DFT results

With harmonic transition-state theory on rev-vdW-DF2, we obtain for the reaction Al(C2H5)3Cl* → Al(C2H5)2Cl* + C2H5* on Al/Ir-terminated IrAl(110) (remark: this method missed its lab check on barriers; the barrier may be far too high, as the path may not begin at the reactant's lowest pose; the path may not begin at the reactant's pose; no saddle was found on the path) a lg(k_rev/s⁻¹) at 300 °C, site-normalised, unit coverages of 1.3.

Calculations on one Li atom on suspended single-layer 1H-MoSe2 with a vacancy cluster of one Mo plus its six nearest-neighbour Se atoms (adatom at its binding site) with r2SCAN+rVV10 (remark: this method missed its lab check) yield an out-of-plane distance from the center plane of the sheet of 1.23 angstrom.

Calculations on the Al vacancy on the Al/Zr-terminated (111) surface of L1_2 Zr3Al (ideal truncation of the bulk crystal) with RPBE (remark: not checked against measurements) yield an effective formation energy E_f,eff at T = 300 °C, referenced to the stoichiometric bulk of 0.79 eV.

Calculations on interstitial Cl in ZrO2 (Pca21) with r2SCAN with HSE06 band edges (remark: a lower state may be missing; the guest may have taken a host atom's site; such peaks were too low in GaN) yield a luminescence peak if a centre of charge 0 captures an electron radiatively of 2.27 eV.

With DFT-r2SCAN, we obtain for a Zn atom (bonded to 4 O; 3.39 Å from the defect) at an O vacancy holding one H (charge +1; as H on metal; the missing O was bonded to 1 In, 1 Ga and 2 Zn; nearest metals Zn at 2.0 Å, Zn at 2.0 Å, In at 2.2 Å, Ga at 2.5 Å and Zn at 3.4 Å) in a-InGaZnO (In:Ga:Zn = 1:1:2) (remark: not checked against measurements; a learned potential made the glass; without the cell's charged background, about 0.2 eV higher per unit of positive charge; with the core hole its sign may differ) an initial-state contribution to the Zn 1s binding energy shift from the average over Zn atoms in the defect-free film of 0.30 eV and a Zn 1s binding energy shift in the initial-state approximation, relative to the same atom without the defect of 0.17 eV.

Calculations on a pair made of Hf at the In position and interstitial O (Hf_In–O_i) in monoclinic InGaZnO4 (P2/m) (Ga and Zn ordered in rows, charge -1, on the O site with 1 Zn at 1.98 Å and 3 In at 2.15 to 2.17 Å and the In site with 6 O at 2.15 to 2.21 Å, atom: Zn with 6 O at 2.02 to 2.45 Å, 1.9 Å from the defect) with r2SCAN ΔSCF (remark: such values missed their lab check, which had only other elements) yield a Zn 2p core-level binding energy shift from the defect-free crystal of -0.60 eV, an initial-state component of the zinc 2p XPS chemical shift, referenced to the defect-free host of -0.63 eV and a final-state relaxation contribution to the Zn 2p BE shift from the perfect-lattice value of 0.03 eV.

With DFT-r2SCAN, we obtain for a Ga atom (bonded to 4 O; 3.20 Å from the defect) at interstitial H (charge -1; as a hydroxyl; nearest metals Ga at 2.4 Å, Ga at 2.4 Å, Ga at 2.5 Å, Ga at 2.8 Å and Ga at 3.2 Å) in amorphous Ga2O3 (remark: such values missed their lab check; a learned potential made the glass; metals trap two of the electrons, and in HSE06 such forms are almost never as stable as charge +1; includes a lasting rearrangement of the glass) a ⁷¹Ga C_Q of 9.7 MHz and a quadrupole asymmetry parameter η of 0.56.

With ωB97M-V//r2SCAN+rVV10, we obtain for NF3 adsorbed on Cl-terminated Ge(100)-(2×1) with one Cl per dimer atom (coverage 0.78 per nm², reacted: split into NF2 (on Ge) and F (on Ge), 1 F-N bond opened) (remark: not checked against measurements; other products may be lower) an adsorption energy of the reacted state relative to the gas-phase molecule (negative if exothermic) of -1.43 eV.

With r2SCAN ΔSCF on HSE06 geometries, we obtain for a Si atom (bonded to 1 N at 1.76 Å and 3 Si at 2.30 to 2.35 Å; 1.1 Å into the Si from the interface) in a stack of Si2N2O-on-silicon system with (001) substrate orientation (remark: atoms' shifts narrowly missed their lab check; one small model of the interface; the frozen core made Si's shifts 12% too large in test molecules) a ΔE_B(Si 2p) referenced to the average line position inside the silicon of 0.39 eV.

With RPBE//r2SCAN+rVV10, we obtain for the reaction AsH3(g) + H* → AsH2* + H2(g) (exchange with a surface group; the molecule's H atom bonds to the surface group's H atom, and the rest of the molecule stays on the surface) at a surface P atom on H-covered InP(001)-2×2 (one H on each dimer, 1.39 nm² cell) (remark: not checked against measurements) an activation barrier relative to the adsorbed state of 1.38 eV, a transition state energy with respect to the isolated reactants of 1.52 eV, a reverse reaction barrier relative to the adsorbed product state of 0.93 eV and an overall reaction barrier, maximum energy rise from any state to a subsequent state, including product desorption of 1.52 eV.

With r2SCAN + T-matrix, we obtain for F at the N position (FN) in cubic BN (neutral charge state) (remark: not checked against measurements; rough, as a distortion around the defect is nearly unstable) a resonant frequency of phonon–defect scattering of 5.0 THz.

Calculations on an O atom (bonded to 1 Ga and 3 Zn; 3.35 Å from the defect) at an O vacancy holding two H (charge 0; as two H on metals; the missing O was bonded to 2 In and 1 Ga; nearest metals Ga at 1.8 Å, In at 2.1 Å, In at 2.4 Å, Ga at 3.4 Å and Zn at 3.5 Å) in a-InGaZnO (In:Ga:Zn = 3:1:2) with DFT-r2SCAN (remark: such values missed their lab check; a learned potential made the glass) yield a ¹⁷O quadrupole coupling constant (C_Q) of 0.67 MHz and a quadrupole asymmetry parameter η of 0.72.

Calculations on an adatom of Pt on free-standing monolayer 2H-MoSe2 with dielectric-dependent range-separated hybrid r2SCAN (remark: such values missed their lab check) yield a trap level E_t − E_v (0/1+) of 0.11 eV, a trap depth E_c − E_t (0/1+) of 2.32 eV, an absolute (+1/0) transition level (vacuum level = 0) of -5.87 eV, a trap level E_t − E_v (1−/0) of 2.29 eV, a trap depth E_c − E_t (1−/0) of 0.15 eV and an absolute (0/-1) transition level (vacuum level = 0) of -3.70 eV.

With r2SCAN+rVV10, we obtain for a slab model of the orthorhombic Pca21 Hf0.5Zr0.5O2 (100) surface (free-standing, 6 cation layers) (polar axis along c, alternating Hf and Zr planes, 2 HF adsorbed per 26 Å² surface cell on each side) (remark: not checked against measurements) a mean bond length of F bound to 1 cation (at the polarization's negative face) of 1.98 Å, a mean Bader charge of F bound to 1 cation (at the polarization's negative face) of -0.73 e, a mean d(M–F_2c) at the P⁻ surface of 2.14 angstrom, a mean Bader charge on F atoms coordinated to 2 cations on the negatively poled surface of -0.78 e, a mean d(M–O_3c) at the P⁻ surface of 2.13 angstrom and a mean Bader charge on O atoms coordinated to 3 cations on the negatively poled surface of -1.33 e.

Calculations on Zn/Zr co-substituted wurtzite GaN with cation-site fractions of 16.7% Zn and 16.7% Zr (zero stress, one Ga32Zn8Zr8N48 special quasirandom structure (SQS), single-domain) with DFT-PBEsol (remark: not checked against measurements) yield an elastic tensor component C11 of 278 GPa, an elastic tensor component C12 of 130 GPa, an elastic tensor component C13 of 111 GPa, an elastic tensor component C33 of 251 GPa and an elastic tensor component C44 of 71 GPa.

Calculations on helium interstitial at the I_1 intrinsic stacking fault on the (0001) plane in hexagonal InN (P6_3mc) (q = 0) with DFT-r2SCAN (remark: not checked against measurements) yield a minimum segregation energy over the fault sites (E_seg < 0 when bound) of 0.387 eV and a minimum segregation energy among sites near the fault, negative if attractive of -0.001 eV.

Calculations on a single-atom H adsorbate on free-standing puckered SnSe monolayer with dielectric-dependent range-separated hybrid r2SCAN (remark: such values missed their lab check) yield a trap level E_t − E_v (1−/1+) of 1.08 eV, a trap depth E_c − E_t (1−/1+) of 1.11 eV and an absolute (+1/-1) transition level (vacuum level = 0) of -4.00 eV.

Calculations on the intrinsic stacking fault (ISF) on (111) in random fcc Ir0.75Pt0.25 (before any segregation) with DFT-r2SCAN (remark: rough) yield an excess volume of the fault per unit area of 0.02 angstrom.

Calculations on orthorhombic K3Au5Tl (Imma) (structure optimized with r2SCAN, axes chosen so that b > c > a) with r2SCAN+SOC + Boltzmann transport with a constant mean free path (remark: the same calculation in r2SCAN missed its lab check) yield a low-field ordinary Hall constant at 295 K for a field applied along the a direction (positive if hole-like) of -23.9 ×10⁻¹⁰ m³/C, a normal Hall coefficient at 295 K (low field along b, negative for n-type conduction) of -15.2 ×10⁻¹⁰ m³/C, an ordinary weak-field Hall coefficient at 295 K with the field along the c axis (negative for electron-like carriers) of -7.53 ×10⁻¹⁰ m³/C and an ordinary R_H at 295 K (low-field limit, directional average, negative if electron-like) of -15.5 ×10⁻¹⁰ m³/C.

With rev-vdW-DF2, we obtain for the reaction ScHI2* + H* → ScI2* + H2* on the Al/Sc-terminated Al3Sc(111) surface (remark: this method missed its lab check; the saddle is only one stage's, and another may be higher; DFT didn't follow the whole path) an E_TS − E_IS, with the reactants adsorbed separately as the initial state of 0.78 eV.

With a collision-limit estimate on CCSD(T)//PBE0-D3(BJ), we obtain for the gas-phase reaction Ag(dmp) → Ag + dmp (dmp: 3-dimethylaminopropyl) (remark: not checked against measurements) a log₁₀ of the upper-bound high-pressure-limit rate coefficient in s⁻¹ at 200 °C of -3.4, a log₁₀ of the upper-bound high-pressure-limit rate coefficient in s⁻¹ at 300 °C of 0.2 and a log₁₀ of the upper-bound high-pressure-limit rate coefficient in s⁻¹ at 400 °C of 2.8.

Calculations on MoO2(acac)2 adsorbed on Mo(321) (acac: acetylacetonate) with rev-vdW-DF2 (remark: some starts fell apart, so it may be short-lived) yield a ΔE_ZPE,ads of -0.14 eV, a Bader charge on the adsorbate (net) of -3.16 e, a work function shift on adsorption at 1 adsorbate per 1.67 nm² of -0.89 eV and an ω_max of the adsorbate (harmonic) of 3091 1/cm.

Calculations on a surface Co atom (bonded to 9 Co, and to 3 C of the adsorbate; 0.3 Å above the adsorbate-free surface's top heavy atom) beside intact adsorbed hexafluorobutadiene on adsorbate-free Co(0001) (coverage = 1.19/nm2) with PBEsol ΔSCF on r2SCAN+rVV10 geometries (remark: its lab check passed, but had no case like this; about the mean of a spin-split line) yield a Co 2p3/2 CLS relative to the substrate component of 0.12 eV.

With DD-RSH-CAM, we obtain for Sr on Si's site in 3C-SiC (F-43m) (remark: a charge may not be stable) a trap level E_t − E_v (2−/1−) of 2.25 eV and a trap depth E_c − E_t (2−/1−) of 0.20 eV.

Calculations on an additional Bi atom in organosilicate glass (SiCOH) with a 25% fraction of CH2 bridging groups (charge state q = 0, lowest-energy site per supercell, averaged over supercells) with r2SCAN+rVV10 on r2SCAN geometries (remark: not checked against measurements; the glass is a bond-switching model) yield an E_sol (ref. bulk Bi) of 2.07 eV and an E_sol (ref. free Bi atom) of -0.47 eV.

Calculations on the gas-phase dissociative electron attachment e⁻ + CoH2F → CoHF⁻ + H with PBE0-D3(BJ)//ωB97X-D3(BJ) (remark: not checked against measurements; a ground state's spin is unsure; a species has a lower, rearranged form) yield a reaction threshold energy from thermochemistry at 0 K of -1.12 eV.

Calculations on Zr in an interstitial position (Zr_i) in Si-I (spin-polarized, total moment 3 μB at charge state +1 and 2 μB at charge state 0) with r2SCAN + one-dimensional multiphonon theory with HSE06 coupling (remark: the spin is unsure; from an extrapolated curve; other routes probably dominate; such values missed their lab check badly, and real capture can be far faster) yield a direct multiphonon electron capture cross-section at room temperature, charge state +1 of 1.5e-14 cm².

With RPBE//rev-vdW-DF2, we obtain for SiH3N(C(CH3)(NCH3))(CH3) adsorbed on Ni-terminated δ-Ni2Si(100) (axes b < a < c) (remark: the same calculation in rev-vdW-DF2 missed its lab check on binding energies; some starts fell apart, so it may be short-lived) an adsorption free energy in the harmonic approximation at 200 °C and 10 Pa of 0.06 eV, an adsorption free energy in the harmonic approximation at 300 °C and 10 Pa of 0.38 eV and an adsorption free energy in the harmonic approximation at 400 °C and 10 Pa of 0.69 eV.

With optB88-vdW//rev-vdW-DF2, we obtain for Mo(NH3)(CO)6/β-Mo2N(001) (mixed Mo/N termination) (remark: the same calculation in rev-vdW-DF2 missed its lab check) a reaction energy of formation from solid molybdenum and the gases CH4, H2O, NH3 and H2 of 8.00 eV.

Calculations on a Zr atom (bonded to 5 O at 2.05 to 2.14 Å and 1 N at 2.13 Å; 2.1 Å into the amorphous ZrO2 from the electrode's outer plane) in a stack of metal-insulator-metal stack (amorphous ZrO2, TiN(001) electrodes) with DFT-r2SCAN (remark: one small model of the interface; the stack has a lower, rebuilt form) yield a ground-state Bader charge of Zr of 2.49 e and a core-hole-induced increase in on-site electron occupation for bands within about 1 eV of E_F of 0.75.

With rev-vdW-DF2, we obtain for the reaction Hf(NH2)I4* → Hf(NH)I4* + H* on Hf/N-terminated HfN(100) (remark: this method puts whole depositions too far uphill; the program warned about an electronic state) a reaction energy relative to isolated adsorbed species, without coadsorbate interactions of -0.24 eV.

With ωB97M-V/SMD//B3LYP-D4, we obtain for the Si–Si cleavage step in silicon wet etching by aqueous OH⁻ with N(CH3)4⁺ (cluster model SiH2(SiH3)-SiH3) (explicit solvation by 3 extra waters, 1 molar etchant in preassociated form, associative channel) (remark: this method missed its lab check) a Gibbs free energy barrier at 25 °C (largest rise from the reactants or any preceding minimum) of 45.8 kJ/mol and a log10(k_Eyring/s⁻¹) per bond at 25 °C with 1 mol/L pre-associated etchant of 4.8.